Calculated properties

Compound & System & Method & Remark & Result \\
\hline
Si-Si scission by HF$_2$⁻(aq) (Si model cluster: SiH$_2$F-SiH$_3$) & 3 further explicit waters, etchant at 1 mol/L, associative path & ωB97M-V/SMD//B3LYP-D4 & this method missed its lab check & electronic energy of the fourth transition state relative to the separated reactants (2 H transfers) -13.4 kJ/mol; ΔE$_{el}$(separated reactants → product complex) -177.6 kJ mol⁻¹ \\
the aqueous oxidation of the Si-Si bond of Si(SiH3)F2-SiH3 (a cluster model of silicon) by HO2⁻ & 3 further explicit waters, etchant at 1 mol/L, multistep oxidation & ωB97M-V/SMD//B3LYP-D4 & this method missed its lab check & electronic energy of the fourth transition state relative to the separated reactants (Si-O forms, Si-Si breaks, O-O breaks and H transfer) -77.4 kJ/mol; ΔE$_{el}$(separated reactants → product complex) -670.8 kJ mol⁻¹ \\